Calculated properties

formula & symmetry & case & method & remark & result \\
\hline
gallium arsenide (GaAs) & - & tantalum interstitial defect (Ta_i), charge +2, spin 3/2, about Td symmetry, nucleus: Ga with 4 As at 2.45 to 2.46 Å, 8.39 Å from the atom with the most spin, mean of 24 alike & hybrid DFT (HSE06) & the isotropic part lacks core polarization & Fermi contact term for ⁶⁹Ga 1.07 MHz; ⁶⁹Ga anisotropic hyperfine parameter b (A∥ = a + 2b) 0.11 MHz \\
(CH3)2NH adsorbed on the clean Nb(110) surface & - & coverage 0.81 per nm², intact & r2SCAN+rVV10 & this method missed its lab check & E_ads (negative for stable adsorption) -1.29 eV \\
amorphous Ga-Zn oxide (Ga:Zn = 2:1) & - & O atom (bonded to 2 Ga and 1 Zn; to 2 Ga and 2 Zn without the defect; 2.50 Å from the defect) at an O vacancy (charge +2; the missing O was bonded to 2 Ga and 1 Zn; nearest metals Ga at 2.0 Å, Ga at 2.3 Å, Zn at 2.5 Å, Ga at 3.1 Å and Ga at 3.4 Å) & DFT (r2SCAN) & not checked against measurements; a learned potential made the glass; includes a lasting rearrangement of the glass; without the cell's charged background, about 0.2 eV higher per unit of positive charge; with the core hole its sign may differ & initial-state oxygen 1s core-electron binding energy minus its mean value in the film without defects 0.61 eV; initial-state contribution to the O 1s binding energy shift, referenced to the same atom with no defect present -0.02 eV \\
NiSi2 & Fm-3m & C migration by the interstitial mechanism, at the highest saddle for diffusion in three dimensions, C next to 2 Si and 2 Ni & DFT (r2SCAN) & - & minimum C-Si distance 1.76 Å; minimum C-Ni distance 2.12 Å; shortest distance from C to any Si site of the undistorted host lattice 1.51 Å; jump length λ of the carbon atom 1.25 Å \\
α-cristobalite SiO2 (101) with silanol number αOH = 4.9 nm⁻² (single silanols) & - & Si atom (in Cl2Si; bonded to 2 Cl, and to 2 O of the surface) of the adsorbed product of the step O-H* + O-SiCl3* → (O)2SiCl2* + HCl (earlier: SiCl4 binds at O-H and loses Cl as HCl), coverage 0.61 per nm² & PBEsol ΔSCF on r2SCAN+rVV10 geometries & its lab check passed, but had no case like this; the product may have lower forms & BE(Si 2p3/2) relative to E_vac of the surface prior to adsorption (single-line experimental calibration) 109.40 eV; Si 2p3/2 core-level shift with respect to the substrate line 1.00 eV \\
non-crystalline In-Zn oxide of metal composition In:Zn = 1:1 & - & O atom (bonded to 3 In; to 3 In and 1 Zn without the defect; 2.60 Å from the defect) at an O vacancy holding one H (charge -1; as H on metal; the missing O was bonded to 1 In and 2 Zn; nearest metals Zn at 1.8 Å, In at 2.4 Å, Zn at 2.4 Å, In at 3.4 Å and Zn at 3.7 Å) & LAK on r2SCAN geometries & such values missed their lab check; a learned potential made the glass; it may ionize in a larger cell; metals trap two of the electrons, and in HSE06 such forms are almost never as stable as charge +1 & ¹⁷O quadrupolar coupling constant C_Q 5.22 MHz \\
diffusion of the pair of substitutional Sb and a vacancy on Si sites in bulk tetragonal MoSi2 & - & - & DFT-PBEsol & the same calculation in r2SCAN missed its lab check & migration energy barrier 0.97 eV \\
amorphous In-Ga-Zn oxide (In:Ga:Zn = 3:1:2) & - & hydroxyl's O at interstitial H (charge -1; with two electrons trapped on metals) & HSE06 on r2SCAN geometries & such values missed their lab check; a learned potential made the glass; most sites may ionize in a larger cell; some sites aren't minima in HSE06; some sites include a lasting rearrangement of the glass; most sites are probably less stable than at charge +1 & site-averaged ¹⁷O quadrupolar coupling magnitude abs(C_Q) over 3 sites bonded to 1 In, 1 Ga and 1 Zn 5.14 MHz; 3-site mean of the magnitude of C_Q = eQV_zz/h for O-17 bound to 1 In and 2 Zn 5.33 MHz \\
amorphous In-Ga-Zn-O (In:Ga:Zn = 1:1:2) & - & Zn atom (bonded to 4 O; 3.79 Å from the defect) at an O vacancy holding one H (charge -1; as H on metal; the missing O was bonded to 1 In, 1 Ga and 1 Zn; nearest metals Ga at 1.7 Å, In at 2.2 Å, Zn at 2.4 Å, Zn at 3.1 Å and Zn at 3.2 Å) & LAK on r2SCAN geometries & such values missed their lab check; a learned potential made the glass; it may ionize in a larger cell; metals trap two of the electrons, and in HSE06 such forms are almost never as stable as charge +1 & ⁶⁷Zn NMR quadrupolar coupling parameter C_Q -9.7 MHz \\
carbon (C) & #227 & substitutional aluminum impurity complexed with a substitutional boron impurity (AlC–BC), charge +1, nearly C3v symmetry & DFT (r2SCAN) & - & average distance between the defect B atom and 3 neighboring C atoms 1.519 Å; total spin magnetic moment 1 μB \\
InSb (F-43m) at a substitutional S doping level of 9.0×10²⁰ cm⁻³ (Sb-site dopant fraction x = 6.25%) & - & periodic array of neutral dopants, at the undoped r2SCAN+rVV10 lattice, no spin-orbit coupling & LAK on r2SCAN geometries & the same calculation in HSE06 missed its lab check; the sampled k-points may miss some valleys & optical bandgap increase of the undoped host with as many excess electrons in a homogeneous neutralizing background 1.058 eV; optical mass m_opt with the donors replaced by host atoms and jellium at the same free-electron count 0.209 m_0; unscreened plasma energy Ep of the undoped host with an equal conduction-electron density on a uniform positive background 2.44 eV \\
SiH3Cl* on Si-terminated TaSi2(10-12) precovered by CH3* at 7.9 nm⁻² & - & 1.53 nm² cell & rev-vdW-DF2 & the surface itself rearranges; an adsorbed state may be short-lived; it may split as it lands; the layer has a lower arrangement that the search missed & minimum adsorbate–surface Si–Ta distance 2.54 Å; shortest bond between an Si atom of the adsorbate and an Si atom of the surface 2.74 Å; minimum adsorbate–surface H–Ta distance 1.84 Å; max. Si-H bond length (adsorbate) 1.81 Å; internal Si-Cl bond length of the adsorbate 2.14 Å \\
isolated Pt adatom on Mo(110) under 1.5% biaxial compressive strain & - & - & r2SCAN+rVV10 & - & shortest adatom–Mo bond length at the saddle point of the hop with the lowest activation energy 2.47 Å; transition-state height above the clean surface's topmost atom, for the lowest-barrier hop 2.00 Å; q_Bader(TS), lowest-barrier hop -0.77 e; abs(ms) of the adatom from Hirshfeld partitioning, saddle point of the lowest-barrier hop 0.00 μB \\
silicon (Si) & - & substitutional gold impurity complexed with a manganese interstitial defect (Au_Si–Mn_i), charge 0, spin 2, about Cs symmetry, nucleus: Si with 3 Si at 2.33 to 2.38 Å, 1 Au at 2.47 Å and 1 Mn at 2.73 Å, 2.73 Å from the atom with the most spin, mean of 2 alike & DD-PBE0 on HSE06 geometries & sensitive to the k-mesh; the isotropic part lacks core polarization & isotropic hyperfine constant a(²⁹Si) 14.1 MHz; ²⁹Si dipolar hyperfine coupling T (A∥ = a_iso + 2T) 3.72 MHz \\
Al–acac bond scission in Al(acac)(CH3)2* yielding Al(CH3)2* + acac* on Ni(111) & - & acac: acetylacetonate & r2SCAN+rVV10//rev-vdW-DF2 & this method puts whole depositions too far uphill; a pose with a barely broken bond is lower & energy of reaction with all species adsorbed separately 0.79 eV \\
bare AlN(10-10) & - & Cl atom (bonded to N of the surface) of reacted Cl2 (split into Cl (on Al) and Cl (on N)), coverage 1.08 per nm² & r2SCAN ΔSCF on r2SCAN+rVV10 geometries & its lab check passed, but had no case like this; other products may be lower; less sure, as electrons probably drifted into a level that the hole pulls down & BE(Cl 2p3/2) relative to E_vac of the surface prior to adsorption (single-line experimental calibration) 205.54 eV \\
splitting of Ni(CH2CHCH2)2* into Ni(CH2CHCH2)* and CH2CHCH2* on the Ni2Al3(10-11) surface with aluminum as the outermost layer & - & - & RPBE//rev-vdW-DF2 & this method puts whole depositions too far uphill & energy of reaction with all species adsorbed separately -0.97 eV \\
monoclinic hafnium oxide & - & niobium atom occupying a hafnium lattice site complexed with a nitrogen interstitial defect (Nb_Hf–N_i), charge +1, spin 1/2, about C1 symmetry, nucleus: O with 4 Hf at 2.13 to 2.29 Å, 2.79 Å from the atom with the most spin & PBEsol on HSE06 geometries & this charge is never the stable one & ¹⁷O A_iso -5.38 MHz; axial component of the ¹⁷O hyperfine tensor, (A∥ − A_iso)/2 -2.41 MHz; e²qQ/h for ¹⁷O -0.77 MHz; integrated spin magnetization in the atom's Voronoi volume 0.015 electrons \\
clean InN(0001)-2×2 with In adatoms & - & reaction B(C2H5)3(g) → B(C2H5)2* + C2H5* (dissociative adsorption; B(C2H5)2 goes to the In adatom and C2H5 to the In rest atom) at an adatom and the nearest rest atom (bare In and bare In), 1.30 nm² cell & r2SCAN+rVV10 & - & ΔZPE of the transition state relative to the separated reactants -0.11 eV; zero-point energy correction to the reaction energy from the separated reactants to the product -0.06 eV \\
an O vacancy near the interface of amorphous Al2O3 on β-Ga2O3(-201) & - & 3.3 Å into the β-Ga2O3 from interface 1 & HISS & one site in one model; shallow levels aren't counted & stable charge state at EF = VBM of β-Ga2O3 2 e; most stable charge state q with Fermi level at the conduction-band minimum of β-Ga2O3 0.00 e \\
an extra Mo atom in hydrogenated amorphous silicon carbonitride (SiCN:H) with 21% H & - & charge +1, Fermi level at mid-gap, mean over cells' lowest sites & r2SCAN+rVV10 on r2SCAN geometries & not checked against measurements; the glass is a bond-switching model; the guest binds to a flaw of the glass in some cells; the glass settled further in some cells & solution energy relative to bulk Mo 1.46 eV; solution energy with a gas-phase Mo atom as reference -4.53 eV \\
gaseous Zr(SH) & - & name: (sulfanyl)zirconium & binary-encounter-Bethe (BEB) theory on Hartree-Fock orbitals with an ωB97M-V threshold & not checked against measurements; a ground state's spin is unsure & electron collisional ionisation rate coefficient in a Maxwellian plasma with kT_e = 2 eV 2.6e-15 m³/s; electron collisional ionisation rate coefficient in a Maxwellian plasma with kT_e = 3 eV 1.1e-14 m³/s; electron collisional ionisation rate coefficient in a Maxwellian plasma with kT_e = 5 eV 4.2e-14 m³/s \\
non-crystalline Ga-Zn oxide of metal composition Ga:Zn = 1:2 & - & Zn atom (bonded to 4 O at 1.90 to 2.00 Å), defect-free, quenched sample 7 & DFT (r2SCAN) & such values missed their lab check; a learned potential made the glass & ⁶⁷Zn NMR quadrupolar coupling parameter C_Q 14.6 MHz; asymmetry parameter of the nuclear quadrupole interaction 0.21 \\
the aqueous cleavage of the In-O bond of InCl2(H2O)-OIn(OH)2(H2O) (a cluster model of In2O3) by water & - & 3 further explicit waters, in pure water, hydrolysis & LC-ωPBE-D3(BJ)/SMD//B3LYP-D4 & this method missed its lab check; the metal has fewer neighbors than in many solids, so may react far more easily than its film; the metal may hold too few waters; ωB97M-V's barriers on metals are below measured ones; forms with a further bridge, which can be much lower, were left out & ΔG‡(25 °C, largest rise from reactants or any earlier minimum) 38.9 kJ mol⁻¹; log10 of the Eyring rate constant per bond (s⁻¹) in pure water at 25 °C 6.0 \\
ML TiOCl2 (structure type: NbOI2) & - & in a form with the cell's two metals shifted opposite ways, on the polar form's lattice & DFT (r2SCAN) & not checked against measurements & ΔE relative to the polar phase -1.94 meV per 8-atom cell \\
zinc oxide (ZnO) & - & phosphorus atom occupying an oxygen lattice site (PO), net spin 1 μB at charge +4 and 0 μB at charge +3 & DD-r2SCAN & it has rearranged away from the named sites; one charge is never the lowest (negative U); the same atoms are lower as another defect; an unsure charge correction; such values missed their lab check & vertical optical emission energy, conduction band to defect, charge +4 before capture 0.81 eV; vertical defect-to-conduction-band transition energy, initial charge +3 3.14 eV; classical (Franck-Condon) emission energy for radiative hole capture at charge +3 0.21 eV; vertical photoionization energy for hole emission from charge state +4 2.54 eV \\
GaN(10-10) with each surface Ga terminated by one F and each surface N by one H & - & etch step *GaF + *N + HF(g) + HF(g) → *GaF-F + *N-H + HF(g) (HF splitting its H-F bond over GaF and N, with a second HF as the proton's relay), 0.99 nm² cell & r2SCAN+rVV10 & not checked against measurements; a higher saddle may lie on the way; a lower path may exist; the molecule first splits at other atoms; the saddle covers only a later part of the step; the saddle covers only part of the step & energy barrier for the reverse reaction, starting from an intermediate 1.01 eV \\
ordered In0.25Al0.75As & #215 & molybdenum interstitial defect (Mo_i), an ordered alloy & r2SCAN with HSE06 band edges & a lower state may be missing; less sure for a partly filled d or f shell; a charge may not be stable; an unsure finite-size correction & (3+/2+) defect level above the top of the valence band 0.04 eV; (3+/2+) defect level below the bottom of the conduction band 2.11 eV \\
platinum (Pt) & #225 & He interstitial at the 60° 1/2⟨110⟩ dislocation, Burgers vector 1/2⟨110⟩, line along ⟨110⟩, glide plane (111), one defect per 8.3 Å of line & DFT-PBEsol & the same calculation in r2SCAN missed its lab check in other metals & Eb to the dislocation, positive if attractive 2.25 eV \\
NH3-aided aqueous reaction of water with the SiCN model cluster Si(CH3)(NH2)2-NHSiH3 that breaks the Si–N bond & - & 3 further explicit waters, etchant at 1 mol/L, associative path & ωB97M-V/C-PCM//B3LYP-D4 & this method missed its lab check; in ωB97M-V/SMD it lies below a neighboring minimum, so is no barrier from that side & first transition-state free energy with respect to infinitely separated reactants (silicon–oxygen bond formation and hydrogen transfer, 25 °C) 81.8 kJ mol⁻¹; Gibbs energy ΔG of transition state 2 (transfer of hydrogen) relative to the infinitely separated reactants at 25 °C 86.0 kJ mol⁻¹; ΔG(separated reactants → H-transfer TS3) at 25 °C 57.8 kJ mol⁻¹; G(TS4) − G(separated reactants) for H transfer at 25 °C 55.3 kJ mol⁻¹; free-energy difference at 25 °C (fifth transition state, with Si–N cleavage, minus separated reactants) 43.4 kJ mol⁻¹ \\
rutile tin dioxide & #136 & nickel atom occupying a tin lattice site (NiSn), charge -2, spin 1, about D2h symmetry, nucleus: O with 3 Sn at 2.04 to 2.09 Å, 4.69 Å from the atom with the most spin, mean of 2 alike & PBEsol on HSE06 geometries & not a gapped ground state in this method & ¹⁷O A_iso -3.90 MHz; axial component of the ¹⁷O hyperfine tensor, (A∥ − A_iso)/2 -0.69 MHz; e²qQ/h for ¹⁷O 6.34 MHz; integrated spin magnetization in the atom's Voronoi volume 0.008 electrons \\
the gas-phase protolysis Ir(EtCp)(CO)2 + N2H4 → Ir(NH2NH)(CO)2 + EtCpH & - & EtCpH: 1-ethylcyclopentadiene & PBE0-D3(BJ)//ωB97X-D3(BJ) & the same calculation in ωB97M-V missed its lab check on transition metals' reaction enthalpies & ΔrH(298 K) 90.8 kJ mol⁻¹ \\